## Fr2LiIr(CN)6 [Fm-3m]
DFT-r2SCAN results
electron effective mass m_n* (density of states): 0.50 m_e
electron effective density of states (Nc) at 300 K: 8.7e+18 cm⁻³
gap to the next-higher conduction band: 0.17 eV
hole effective mass: 2.9 m_e
valence band DOS mass: 12 m_e
effective valence band density of states (300 K): 1e+21 cm⁻³

## CuAlCOCl4 [P-1]
r2SCAN+rVV10 results
O 2p orbital occupancy per atom: 4.3
occupied O 2p band centre relative to the VBM: -6.28 eV
Cl 3p orbital occupancy per atom: 5.5
occupied Cl 3p band centre relative to the VBM: -2.85 eV

## Sc3Re2Si4 [C2/c]
DFT-r2SCAN results
worst-axis resistivity scaling figure of merit ρ_0 × λ: 59.3 ×10⁻¹⁶ Ω m²

## HfHTeBr [R3m]
r2SCAN+rVV10 results
average electron effective mass: 0.66 m_e

## SrPt2Be2 [Fddd]
DFT-r2SCAN results
average volume of strontium atoms by Bader partitioning: 18.1 Å3
average volume of platinum atoms by Bader partitioning: 31.6 Å3
average volume of beryllium atoms by Bader partitioning: 2.9 Å3

## C20H20Cl2MnN4O2 [P-1]
r2SCAN+rVV10 results
enthalpy of formation: -0.23 eV atom⁻¹

## Cu4InSn [F-43m]
DFT-r2SCAN results
shear elastic modulus: 41.2 GPa
elastic modulus (E): 110 GPa
Poisson ratio (ν): 0.34
mass density: 9.02 g/cc
hydrostatic bulk modulus: 113 GPa
universal anisotropy factor A_U: 0.62

## RbCdAlF6 [Imma]
DFT-r2SCAN results
electron effective mass along b: 0.57 m_e
electron effective mass along the c axis: 0.67 m_e
effective mass of electrons along the crystallographic a axis: 0.68 m_e